First-principles data

Within DFT-PBE, silicon(IV) oxide (010) [Pna21] (7.1 Å thick layer) is found to have a surface formation energy of 1.87 J/m^2. In the lab, SiO2 (amorphous) shows a mean surface energy of 0.259 J/m² (296 K, surface enthalpy, dried precipitated silica gel, heat of solution calorimetry).

ordered HgSe0.5Te0.5 (11-20) [R3m] (4.6 Å thick layer) was studied in PET-MAD-S 1.6+D3(BJ) (machine-learned potential), where its surface formation energy equals 0.25 J/m^2.

Within DFT-PBE, the (110) surface of TaTi [Pm-3m] (4.6 Å film) is found to have a surface formation energy of 1.90 J/m^2.

Within r2SCAN+D3(BJ)+SOC, ordered Ga0.8Al0.2Sb (11-20) [R3m] (6.5 Å thick layer) (remark: doubtful: it includes the strain energy of another functional's geometry) is found to have a surface formation energy of 0.72 J/m^2.

Within SevenNet-0 (machine-learned potential), the (101) surface of Bi2O2Se [I4/mmm] (11.0 Å film) is found to have a surface formation energy of 0.37 J/m^2.

Within PBE+D3(BJ), the (110) surface of rock-salt BaS [Fm-3m] (9.1 Å film) (remark: doubtful: it includes the strain energy of another functional's geometry) is found to have a surface formation energy of 0.83 J/m^2.

Within DFT (r2SCAN), ε-FeSi-type nickel monosilicide (001) (11.2 Å thick layer) is found to have a surface formation energy of 0.88 J/m^2.

Within DFT-PBE, Sc2GaAl3N6 (100) [C2/m] (13.6 Å thick layer) is found to have a surface formation energy of 2.32 J/m^2.

Within WC, the (110) surface of chalcopyrite MgSiAs2 [I-42d] (6.3 Å film) (remark: doubtful: it includes the strain energy of another functional's geometry) is found to have a surface formation energy of 0.74 J/m^2.

NiCuAl (100) [I4mm] (7.3 Å thick layer) was studied in DFT-PBEsol, where its surface formation energy equals 2.15 J/m^2.

Li2ZnGe (110) [F-43m] (8.6 Å thick layer) was studied in DFT (LDA), where its surface formation energy equals 0.98 J/m^2.

Within DFT-PBEsol, the (010) surface of InGaAlAs3 [Cm] (4.1 Å film) is found to have a surface formation energy of 0.56 J/m^2.

Within PET-MAD-S 1.6 (machine-learned potential), InGaAlP3 (11-20) [P3m1] (7.9 Å thick layer) is found to have a surface formation energy of 0.80 J/m^2.

Within DFT (LDA), the (001) surface of rutile TiO2 [P42/mnm] (14.6 Å film) is found to have a surface formation energy of 1.60 J/m^2. As measured, TiO2 (rutile, P42/mnm) has a mean surface energy of 2.2 J/m² (calorimetry).

The (11-20) surface of Zr2PtNiSn2 [R3m] (8.9 Å film) was studied in MACE-MPA-0 (machine-learned potential), where its surface formation energy equals 1.55 J/m^2.

The (100) surface of CaPd2Ge2 [I4/mmm] (8.5 Å film) was studied in DFT (r2SCAN), where its surface formation energy equals 1.08 J/m^2.

Within DFT-PBE, TiCo2Hg (110) [Fm-3m] (8.6 Å thick layer) is found to have a surface formation energy of 1.47 J/m^2.

Within DFT (r2SCAN), TaTiAl8 (110) [P2/m] (7.6 Å thick layer) (remark: doubtful: it includes the strain energy of another functional's geometry) is found to have a surface formation energy of 1.39 J/m^2.

Within DFT-PBEsol, ordered Cs0.5Rb0.5H (11-20) [R-3m] (6.4 Å thick layer) is found to have a surface formation energy of 0.26 J/m^2.

lithium osmate (11-20) [R-3c] (7.6 Å thick layer) was studied in DFT-PBEsol, where its surface formation energy equals 1.43 J/m^2.

Within DFT-PBE, ditantalum pentoxide (010) [Cmmm] (6.6 Å thick layer) is found to have a surface formation energy of 0.64 J/m^2.

Within MEAM (force field), L11 NiCu (11-20) (7.5 Å thick layer) is found to have a surface formation energy of 1.65 J/m^2.

MnP-type chromium(III) phosphide (001) (8.8 Å thick layer) was studied in DFT (LDA) (remark: doubtful: it includes the strain energy of another functional's geometry), where its surface formation energy equals 2.92 J/m^2.

Within WC, TaRuNiAl (110) [P4mm] (8.4 Å thick layer) (remark: doubtful: it includes the strain energy of another functional's geometry) is found to have a surface formation energy of 2.11 J/m^2.

Within DFT-PBE, Heusler LiPd2Ga (110) (10.5 Å thick layer) (remark: doubtful: it includes the strain energy of another functional's geometry) is found to have a surface formation energy of 0.99 J/m^2.

fcc cobalt metal (111) (14.2 Å thick layer) was studied in MACE-MPA-0 (machine-learned potential), where its surface formation energy equals 2.26 J/m^2. In the lab, Co (Fm-3m) shows a mean surface energy of 1.95 J/m² (solid-vapour, near melting point).

CaC2-type lanthanum carbide (001) (9.8 Å thick layer) was studied in DFT-PBEsol, where its surface formation energy equals 0.93 J/m^2.

ScCu2AlO4 (11-20) [P-3m1] (7.5 Å thick layer) was studied in DFT (LDA), where its surface formation energy equals 1.22 J/m^2.

PbGe (11-20) [P3m1] (5.8 Å thick layer) was studied in DFT-PBEsol, where its surface formation energy equals 0.37 J/m^2.

The (010) surface of Al3AsSb2 [Imm2] (19.1 Å film) was studied in rSCAN (remark: doubtful: it includes the strain energy of another functional's geometry), where its surface formation energy equals 0.64 J/m^2.

Within MACE-MPA-0 (machine-learned potential), MgCu2O3 (100) [Pmmn] (8.1 Å thick layer) is found to have a surface formation energy of 0.79 J/m^2.

TiTaSi2 (11-20) [P-6m2] (5.8 Å thick layer) was studied in PET-OMAD-S (machine-learned potential), where its surface formation energy equals 1.95 J/m^2.